La2(SeO4)3 (R-3c) | r2SCAN | O 2p orbital occupancy per atom 4.8 | centre of gravity of the occupied O 2p states with respect to the top of the valence band -1.72 eV
La6Ir4Pd (I-42m) | r2SCAN | Pd 4d orbital occupancy per atom 9.2 | centroid of the occupied Pd 4d PDOS (EF = 0) -3.55 eV
AgMgSe2O6 (C2/m, monoclinic) | r2SCAN | Ag 4d orbital occupancy per atom 9.4 | centre of gravity of the occupied Ag 4d states with respect to the top of the valence band -3.42 eV | Se 4p orbital occupancy per atom 2.1 | centre of gravity of the occupied Se 4p states with respect to the top of the valence band -5.15 eV | O 2p orbital occupancy per atom 5.0 | centre of gravity of the occupied O 2p states with respect to the top of the valence band -3.06 eV
W5V6Ta (Immm, orthorhombic) | r2SCAN | Ta 5d orbital occupancy per atom 4.1 | centroid of the occupied Ta 5d PDOS (EF = 0) -1.99 eV | V 3d orbital occupancy per atom 3.9 | centroid of the occupied V 3d PDOS (EF = 0) -1.55 eV | W 5d orbital occupancy per atom 5.1 | centroid of the occupied W 5d PDOS (EF = 0) -2.16 eV
HfPu3Na4Te8 (R-3m, rhombohedral) | r2SCAN+rVV10 | Te 5p orbital occupancy per atom 4.6 | centroid of the occupied Te 5p PDOS (EF = 0) -3.05 eV
YbEuSi4N7 (P6_3mc, hexagonal) | r2SCAN | Eu 5d orbital occupancy per atom 0.9 | centroid of the occupied Eu 5d PDOS (EF = 0) -3.78 eV | Eu 4f orbital occupancy per atom 6.8 | centroid of the occupied Eu 4f PDOS (EF = 0) -0.28 eV | Yb 5d orbital occupancy per atom 1.3 | centroid of the occupied Yb 5d PDOS (EF = 0) -4.66 eV
In4MnCdSe8 (P-4, tetragonal) | r2SCAN+rVV10 | In 5p orbital occupancy per atom 1.6 | Se 4p orbital occupancy per atom 4.6 | centre of gravity of the occupied Se 4p states with respect to the top of the valence band -2.13 eV
LaMg2GaSn (I4mm) | r2SCAN | La 5d orbital occupancy per atom 2.2 | centroid of the occupied La 5d PDOS (EF = 0) -1.97 eV | La 4f orbital occupancy per atom 0.1 | centroid of the occupied La 4f PDOS (EF = 0) -1.37 eV | Ga 4s orbital occupancy per atom 1.4 | centroid of the occupied Ga 4s PDOS (EF = 0) -6.55 eV
Ba3B6O11(OH)2 (Pc) | r2SCAN | O 2p orbital occupancy per atom 5.0 | centre of gravity of the occupied O 2p states with respect to the top of the valence band -2.97 eV
NpScLi2S4 (P2/m, monoclinic) | r2SCAN | Sc 3d orbital occupancy per atom 1.6 | Np 6d orbital occupancy per atom 2.1 | Np 5f orbital occupancy per atom 4.2 | centroid of the occupied Np 5f PDOS (EF = 0) -0.93 eV | S 3p orbital occupancy per atom 4.8 | centroid of the occupied S 3p PDOS (EF = 0) -3.82 eV
Pm2NdCe3N6 (C2/m, monoclinic) | r2SCAN | Pm 5d orbital occupancy per atom 1.5 | centroid of the occupied Pm 5d PDOS (EF = 0) -2.69 eV | N 2p orbital occupancy per atom 4.0 | centroid of the occupied N 2p PDOS (EF = 0) -2.78 eV
MnBaP2O7 (P-1, triclinic) | r2SCAN+U | O 2p orbital occupancy per atom 5.1 | centre of gravity of the occupied O 2p states with respect to the top of the valence band -3.83 eV
Ba6Se3SBr2 (C2/m) | r2SCAN+rVV10 | Ba 5p orbital occupancy per atom 6.0 | centroid of the occupied Ba 5p PDOS (EF = 0) -14.85 eV | Se 4p orbital occupancy per atom 5.4 | centroid of the occupied Se 4p PDOS (EF = 0) -3.83 eV | S 3p orbital occupancy per atom 5.4 | centroid of the occupied S 3p PDOS (EF = 0) -3.92 eV
RuAsO4 (I4_1md, tetragonal) | r2SCAN | O 2p orbital occupancy per atom 4.8 | centroid of the occupied O 2p PDOS (EF = 0) -5.50 eV
K2PdI2Br2 (Pmm2) | r2SCAN+rVV10 | K 3p orbital occupancy per atom 6.0 | centre of gravity of the occupied K 3p states with respect to the top of the valence band -12.93 eV | Pd 4d orbital occupancy per atom 9.1 | centre of gravity of the occupied Pd 4d states with respect to the top of the valence band -1.78 eV | I 5p orbital occupancy per atom 5.4 | centre of gravity of the occupied I 5p states with respect to the top of the valence band -1.69 eV
RaCuSF (P4/nmm) | r2SCAN | Cu 3d orbital occupancy per atom 9.8 | centre of gravity of the occupied Cu 3d states with respect to the top of the valence band -1.79 eV | S 3p orbital occupancy per atom 5.2 | centre of gravity of the occupied S 3p states with respect to the top of the valence band -3.54 eV | F 2p orbital occupancy per atom 5.8 | centre of gravity of the occupied F 2p states with respect to the top of the valence band -5.45 eV